Simulation summary

Crystal  Functional  Remark  Result
amorphous Ge23Ga5Se72  r2SCAN+rVV10  a learned potential made the glass; this method failed its lab check; its conductivities tend to be low  thermal conductivity (Allen-Feldman, 600 K) 0.145 W/mK
amorphous C56B35N9 at 2.720 g/cm³  r2SCAN+rVV10  a learned potential made the glass; this method failed its lab check; its conductivities tend to be low  thermal conductivity (Allen-Feldman, 100 K) 0.463 W/mK; thermal conductivity (Allen-Feldman, 150 K) 0.878 W/mK; thermal conductivity (Allen-Feldman, 200 K) 1.29 W/mK; thermal conductivity (Allen-Feldman, 250 K) 1.65 W/mK; thermal conductivity (Allen-Feldman, 400 K) 2.40 W/mK; thermal conductivity (Allen-Feldman, 500 K) 2.68 W/mK
melt-quenched amorphous 89.5SiO$_{2}$-10.5La$_{2}$O$_{3}$ (mol%)  r2SCAN+rVV10  a learned potential made the glass; this method failed its lab check; its conductivities tend to be low  thermal conductivity (Allen-Feldman, 600 K) 0.871 W/mK
amorphous Si44H35C21 at 1.864 g/cm³  r2SCAN+rVV10  a learned potential made the glass; the alloy has partly unmixed; this method failed its lab check; its conductivities tend to be low  thermal conductivity (Allen-Feldman, 100 K) 0.254 W/mK; thermal conductivity (Allen-Feldman, 150 K) 0.345 W/mK; thermal conductivity (Allen-Feldman, 200 K) 0.406 W/mK; thermal conductivity (Allen-Feldman, 250 K) 0.449 W/mK; thermal conductivity (Allen-Feldman, 400 K) 0.518 W/mK; thermal conductivity (Allen-Feldman, 500 K) 0.541 W/mK
melt-quenched amorphous 21.2Al$_{2}$O$_{3}$-42.4HfO$_{2}$-36.4ZrO$_{2}$ (mol%)  r2SCAN+rVV10  a learned potential made the glass; this method failed its lab check; its conductivities tend to be low  thermal conductivity (Allen-Feldman, 100 K) 0.396 W/mK; thermal conductivity (Allen-Feldman, 150 K) 0.583 W/mK; thermal conductivity (Allen-Feldman, 200 K) 0.729 W/mK; thermal conductivity (Allen-Feldman, 250 K) 0.837 W/mK; thermal conductivity (Allen-Feldman, 400 K) 1.02 W/mK; thermal conductivity (Allen-Feldman, 500 K) 1.07 W/mK
amorphous In71Ga29 oxide  r2SCAN+rVV10  a learned potential made the glass; this method failed its lab check; its conductivities tend to be low  thermal conductivity (Allen-Feldman, 100 K) 0.438 W/mK; thermal conductivity (Allen-Feldman, 150 K) 0.574 W/mK; thermal conductivity (Allen-Feldman, 200 K) 0.668 W/mK; thermal conductivity (Allen-Feldman, 250 K) 0.733 W/mK; thermal conductivity (Allen-Feldman, 400 K) 0.832 W/mK; thermal conductivity (Allen-Feldman, 500 K) 0.862 W/mK
melt-quenched amorphous 73.4SnO$_{2}$-15.2In$_{2}$O$_{3}$-11.4Ga$_{2}$O$_{3}$ (mol%)  r2SCAN+rVV10  a learned potential made the glass; this method failed its lab check; its conductivities tend to be low  thermal conductivity (Allen-Feldman, 600 K) 0.907 W/mK
melt-quenched amorphous Ge$_{9}$Te$_{84}$S$_{7}$  r2SCAN+rVV10  a learned potential made the glass; this method failed its lab check; its conductivities tend to be low  thermal conductivity (Allen-Feldman, 100 K) 0.125 W/mK; thermal conductivity (Allen-Feldman, 150 K) 0.130 W/mK; thermal conductivity (Allen-Feldman, 200 K) 0.131 W/mK; thermal conductivity (Allen-Feldman, 250 K) 0.132 W/mK; thermal conductivity (Allen-Feldman, 400 K) 0.133 W/mK; thermal conductivity (Allen-Feldman, 500 K) 0.133 W/mK
melt-quenched amorphous 52.6SiO$_{2}$-42.1MgO-5.3Li$_{2}$O (mol%)  r2SCAN+rVV10  a learned potential made the glass; this method failed its lab check; its conductivities tend to be low  thermal conductivity (Allen-Feldman, 100 K) 0.493 W/mK; thermal conductivity (Allen-Feldman, 150 K) 0.714 W/mK; thermal conductivity (Allen-Feldman, 200 K) 0.867 W/mK; thermal conductivity (Allen-Feldman, 250 K) 0.973 W/mK; thermal conductivity (Allen-Feldman, 400 K) 1.15 W/mK; thermal conductivity (Allen-Feldman, 500 K) 1.21 W/mK
amorphous Ge46Ga12Sb11Se31  r2SCAN+rVV10  a learned potential made the glass; this method failed its lab check; its conductivities tend to be low  thermal conductivity (Allen-Feldman, 600 K) 0.234 W/mK
amorphous Si82Na12Ca6 oxide  r2SCAN+rVV10  a learned potential made the glass; this method failed its lab check; its conductivities tend to be low  thermal conductivity (Allen-Feldman, 600 K) 1.04 W/mK
amorphous C64Si36 at 2.043 g/cm³  r2SCAN+rVV10  a learned potential made the glass; this method failed its lab check; its conductivities tend to be low  thermal conductivity (Allen-Feldman, 600 K) 1.02 W/mK
melt-quenched amorphous 74SiO$_{2}$-26TeO$_{2}$ (mol%)  r2SCAN+rVV10  a learned potential made the glass; this method failed its lab check; its conductivities tend to be low  thermal conductivity (Allen-Feldman, 100 K) 0.387 W/mK; thermal conductivity (Allen-Feldman, 150 K) 0.520 W/mK; thermal conductivity (Allen-Feldman, 200 K) 0.611 W/mK; thermal conductivity (Allen-Feldman, 250 K) 0.676 W/mK; thermal conductivity (Allen-Feldman, 400 K) 0.794 W/mK; thermal conductivity (Allen-Feldman, 500 K) 0.836 W/mK
amorphous La53Te47 oxide  r2SCAN+rVV10  a learned potential made the glass; this method failed its lab check; its conductivities tend to be low  thermal conductivity (Allen-Feldman, 600 K) 0.591 W/mK
melt-quenched amorphous Ge$_{47}$As$_{16}$Se$_{37}$  r2SCAN+rVV10  a learned potential made the glass; this method failed its lab check; its conductivities tend to be low  thermal conductivity (Allen-Feldman, 100 K) 0.188 W/mK; thermal conductivity (Allen-Feldman, 150 K) 0.203 W/mK; thermal conductivity (Allen-Feldman, 200 K) 0.210 W/mK; thermal conductivity (Allen-Feldman, 250 K) 0.213 W/mK; thermal conductivity (Allen-Feldman, 400 K) 0.217 W/mK; thermal conductivity (Allen-Feldman, 500 K) 0.218 W/mK
melt-quenched amorphous 39.8Bi$_{2}$O$_{3}$-49.6PbO-10.5Ta$_{2}$O$_{5}$ (mol%)  r2SCAN+rVV10  a learned potential made the glass; this method failed its lab check; its conductivities tend to be low  thermal conductivity (Allen-Feldman, 100 K) 0.236 W/mK; thermal conductivity (Allen-Feldman, 150 K) 0.305 W/mK; thermal conductivity (Allen-Feldman, 200 K) 0.355 W/mK; thermal conductivity (Allen-Feldman, 250 K) 0.389 W/mK; thermal conductivity (Allen-Feldman, 400 K) 0.442 W/mK; thermal conductivity (Allen-Feldman, 500 K) 0.458 W/mK
melt-quenched amorphous Ge$_{32}$S$_{48}$Te$_{20}$  r2SCAN+rVV10  a learned potential made the glass; this method failed its lab check; its conductivities tend to be low  thermal conductivity (Allen-Feldman, 600 K) 0.175 W/mK
melt-quenched amorphous C$_{58}$H$_{42}$ (ρ = 1.477 g/cm³)  r2SCAN+rVV10  a learned potential made the glass; this method failed its lab check; its conductivities tend to be low  thermal conductivity (Allen-Feldman, 100 K) 0.281 W/mK; thermal conductivity (Allen-Feldman, 150 K) 0.403 W/mK; thermal conductivity (Allen-Feldman, 200 K) 0.507 W/mK; thermal conductivity (Allen-Feldman, 250 K) 0.595 W/mK; thermal conductivity (Allen-Feldman, 400 K) 0.779 W/mK; thermal conductivity (Allen-Feldman, 500 K) 0.856 W/mK
melt-quenched amorphous Ge$_{41}$As$_{20}$Sb$_{8}$Te$_{31}$  r2SCAN+rVV10  a learned potential made the glass; this method failed its lab check; its conductivities tend to be low  thermal conductivity (Allen-Feldman, 100 K) 0.157 W/mK; thermal conductivity (Allen-Feldman, 150 K) 0.166 W/mK; thermal conductivity (Allen-Feldman, 200 K) 0.170 W/mK; thermal conductivity (Allen-Feldman, 250 K) 0.171 W/mK; thermal conductivity (Allen-Feldman, 400 K) 0.173 W/mK; thermal conductivity (Allen-Feldman, 500 K) 0.174 W/mK
melt-quenched amorphous 74.3TiO$_{2}$-13.8Nb$_{2}$O$_{5}$-6Sc$_{2}$O$_{3}$-6ZrO$_{2}$ (mol%)  r2SCAN+rVV10  a learned potential made the glass; this method failed its lab check; its conductivities tend to be low  thermal conductivity (Allen-Feldman, 600 K) 1.31 W/mK
melt-quenched amorphous 39.6Al$_{2}$O$_{3}$-50.7SiO$_{2}$-9.7Y$_{2}$O$_{3}$ (mol%)  r2SCAN+rVV10  a learned potential made the glass; this method failed its lab check; its conductivities tend to be low  thermal conductivity (Allen-Feldman, 600 K) 1.23 W/mK
amorphous Si84Al16 oxynitride with 59% N  r2SCAN+rVV10  a learned potential made the glass; this method failed its lab check; its conductivities tend to be low  thermal conductivity (Allen-Feldman, 100 K) 0.478 W/mK; thermal conductivity (Allen-Feldman, 150 K) 0.764 W/mK; thermal conductivity (Allen-Feldman, 200 K) 0.983 W/mK; thermal conductivity (Allen-Feldman, 250 K) 1.15 W/mK; thermal conductivity (Allen-Feldman, 400 K) 1.44 W/mK; thermal conductivity (Allen-Feldman, 500 K) 1.54 W/mK
melt-quenched amorphous 82.4ZrO$_{2}$-17.6Al$_{2}$O$_{3}$ (mol%)  r2SCAN+rVV10  a learned potential made the glass; this method failed its lab check; its conductivities tend to be low  thermal conductivity (Allen-Feldman, 100 K) 0.476 W/mK; thermal conductivity (Allen-Feldman, 150 K) 0.695 W/mK; thermal conductivity (Allen-Feldman, 200 K) 0.857 W/mK; thermal conductivity (Allen-Feldman, 250 K) 0.974 W/mK; thermal conductivity (Allen-Feldman, 400 K) 1.16 W/mK; thermal conductivity (Allen-Feldman, 500 K) 1.22 W/mK
melt-quenched amorphous 52ZrO$_{2}$-35HfO$_{2}$-13Ta$_{2}$O$_{5}$ (mol%)  r2SCAN+rVV10  a learned potential made the glass; this method failed its lab check; its conductivities tend to be low  thermal conductivity (Allen-Feldman, 600 K) 1.05 W/mK
amorphous Si62P30Y8 oxide  r2SCAN+rVV10  a learned potential made the glass; this method failed its lab check; its conductivities tend to be low  thermal conductivity (Allen-Feldman, 100 K) 0.397 W/mK; thermal conductivity (Allen-Feldman, 150 K) 0.533 W/mK; thermal conductivity (Allen-Feldman, 200 K) 0.627 W/mK; thermal conductivity (Allen-Feldman, 250 K) 0.696 W/mK; thermal conductivity (Allen-Feldman, 400 K) 0.823 W/mK; thermal conductivity (Allen-Feldman, 500 K) 0.872 W/mK
melt-quenched amorphous Ge$_{21}$Si$_{18}$S$_{61}$  r2SCAN+rVV10  a learned potential made the glass; this method failed its lab check; its conductivities tend to be low  thermal conductivity (Allen-Feldman, 600 K) 0.230 W/mK
melt-quenched amorphous 88.3TiO$_{2}$-11.7Al$_{2}$O$_{3}$ (mol%)  r2SCAN+rVV10  a learned potential made the glass; this method failed its lab check; its conductivities tend to be low  thermal conductivity (Allen-Feldman, 600 K) 1.51 W/mK
melt-quenched amorphous As$_{39}$Ge$_{30}$Te$_{31}$  r2SCAN+rVV10  a learned potential made the glass; this method failed its lab check; its conductivities tend to be low  thermal conductivity (Allen-Feldman, 600 K) 0.157 W/mK
melt-quenched amorphous Hf$_{0.89}$La$_{0.11}$O$_{1.803}$N$_{0.095}$  r2SCAN+rVV10  a learned potential made the glass; this method failed its lab check; its conductivities tend to be low  thermal conductivity (Allen-Feldman, 600 K) 0.960 W/mK
melt-quenched amorphous Al$_{0.49}$Si$_{0.28}$Hf$_{0.23}$O$_{0.823}$N$_{0.621}$  r2SCAN+rVV10  a learned potential made the glass; this method failed its lab check; its conductivities tend to be low  thermal conductivity (Allen-Feldman, 100 K) 0.376 W/mK; thermal conductivity (Allen-Feldman, 150 K) 0.584 W/mK; thermal conductivity (Allen-Feldman, 200 K) 0.748 W/mK; thermal conductivity (Allen-Feldman, 250 K) 0.871 W/mK; thermal conductivity (Allen-Feldman, 400 K) 1.09 W/mK; thermal conductivity (Allen-Feldman, 500 K) 1.16 W/mK
melt-quenched amorphous Si$_{0.94}$Zr$_{0.06}$O$_{0.096}$N$_{1.27}$  r2SCAN+rVV10  a learned potential made the glass; this method failed its lab check; its conductivities tend to be low  thermal conductivity (Allen-Feldman, 600 K) 1.73 W/mK
melt-quenched amorphous 39.7SnO$_{2}$-19.2In$_{2}$O$_{3}$-17.8Ga$_{2}$O$_{3}$-23.3SiO$_{2}$ (mol%)  r2SCAN+rVV10  a learned potential made the glass; this method failed its lab check; its conductivities tend to be low  thermal conductivity (Allen-Feldman, 600 K) 0.764 W/mK